{"compound": "LaRh4Ga6", "space_group": "P-6m2, #187", "method": "r²SCAN", "interband ε2 (0.5 eV)": 129, "interband ε2 (0.75 eV)": 67, "interband ε2 (1 eV)": 53, "interband ε2 (1.25 eV)": 28, "interband ε2 (1.5 eV)": 21, "interband ε2 (2 eV)": 19}
{"compound": "Pt9GaSn2", "space_group": "P4/mmm, #123", "method": "r²SCAN", "interband ε2 (3 eV)": 18, "interband ε2 (5 eV)": 8.6}
{"compound": "CrPtZn2", "space_group": "Fm-3m, #225", "method": "r²SCAN", "interband ε2 (3 eV)": 15, "interband ε2 (5 eV)": 6.2}
{"compound": "Sr2MgAu4In3", "space_group": "P-4m2", "method": "r²SCAN", "interband ε2 (3 eV)": 5.5, "interband ε2 (5 eV)": 5.2}
{"compound": "La3Au8Sn3", "space_group": "Immm, #71", "method": "r²SCAN", "interband ε2 (3 eV)": 9.9, "interband ε2 (5 eV)": 6.4}
{"compound": "HfMn2", "space_group": "P63/mmc, #194", "method": "r²SCAN", "interband ε2 (3 eV)": 15, "interband ε2 (5 eV)": 8.5}
{"compound": "Cr23C6-type Hf3Ni20B6", "method": "r²SCAN", "interband ε2 (0.5 eV)": 40, "interband ε2 (0.75 eV)": 58, "interband ε2 (1 eV)": 34, "interband ε2 (1.25 eV)": 28, "interband ε2 (1.5 eV)": 30, "interband ε2 (2 eV)": 21}
{"compound": "lanthanum nickel carbide", "space_group": "Amm2, #38", "method": "r²SCAN", "interband ε2 (3 eV)": 10, "interband ε2 (5 eV)": 5.6}
{"compound": "ScFePt6", "space_group": "P4/mmm, #123", "method": "r²SCAN", "interband ε2 (3 eV)": 20, "interband ε2 (5 eV)": 8.8}
{"compound": "Ca2Au2Sn3", "space_group": "C2/m, #12", "method": "r²SCAN", "interband ε2 (0.5 eV)": 78, "interband ε2 (0.75 eV)": 50, "interband ε2 (1 eV)": 32, "interband ε2 (1.25 eV)": 23, "interband ε2 (1.5 eV)": 21, "interband ε2 (2 eV)": 16}
{"compound": "CaTiPt2Ga2", "space_group": "P-3m1", "method": "r²SCAN", "interband ε2 (3 eV)": 11, "interband ε2 (5 eV)": 6.8}
{"compound": "Sr2Pt2Cd", "space_group": "Immm", "method": "r²SCAN", "interband ε2 (3 eV)": 7.8, "interband ε2 (5 eV)": 5.1}
{"compound": "BaNi2In", "space_group": "R-3m, #166", "method": "r²SCAN", "interband ε2 (3 eV)": 7.0, "interband ε2 (5 eV)": 3.8}
{"compound": "Ti8CO4", "space_group": "P-4m2", "method": "r²SCAN", "interband ε2 (3 eV)": 10, "interband ε2 (5 eV)": 7.6}
{"compound": "Y4RuPt", "space_group": "C2/c, #15", "method": "r²SCAN", "interband ε2 (0.5 eV)": 75, "interband ε2 (0.75 eV)": 41, "interband ε2 (1 eV)": 29, "interband ε2 (1.25 eV)": 23, "interband ε2 (1.5 eV)": 20, "interband ε2 (2 eV)": 15}
{"compound": "YPt4Zn2Al", "space_group": "R-3m", "method": "r²SCAN", "interband ε2 (3 eV)": 8.6, "interband ε2 (5 eV)": 6.2}
{"compound": "La2IrCu", "space_group": "P4/mmm, #123", "method": "r²SCAN", "interband ε2 (3 eV)": 12, "interband ε2 (5 eV)": 10}
{"compound": "Hf2AlGe3", "space_group": "Amm2, #38", "method": "r²SCAN", "interband ε2 (3 eV)": 22, "interband ε2 (5 eV)": 14}
{"compound": "NbRhCu", "space_group": "I4mm, #107", "method": "r²SCAN", "interband ε2 (0.5 eV)": 27, "interband ε2 (0.75 eV)": 42, "interband ε2 (1 eV)": 33, "interband ε2 (1.25 eV)": 17, "interband ε2 (1.5 eV)": 18, "interband ε2 (2 eV)": 21}
{"compound": "Mg3Ga12Al", "space_group": "P4/mmm, #123", "method": "r²SCAN", "interband ε2 (0.5 eV)": 203, "interband ε2 (0.75 eV)": 139, "interband ε2 (1 eV)": 122, "interband ε2 (1.25 eV)": 66, "interband ε2 (1.5 eV)": 36, "interband ε2 (2 eV)": 20}
{"compound": "La2ZrAg", "space_group": "P4/mmm", "method": "r²SCAN", "interband ε2 (3 eV)": 9.2, "interband ε2 (5 eV)": 4.5}
{"compound": "NbSnBi", "space_group": "Fddd", "method": "r²SCAN", "interband ε2 (3 eV)": 23, "interband ε2 (5 eV)": 12}
{"compound": "Zr3Ru4In", "space_group": "R-3m, #166", "method": "r²SCAN", "interband ε2 (3 eV)": 21, "interband ε2 (5 eV)": 14}
{"compound": "Hf9TiIn2", "space_group": "P4/mmm, #123", "method": "r²SCAN", "interband ε2 (0.5 eV)": 80, "interband ε2 (0.75 eV)": 66, "interband ε2 (1 eV)": 52, "interband ε2 (1.25 eV)": 45, "interband ε2 (1.5 eV)": 34, "interband ε2 (2 eV)": 20}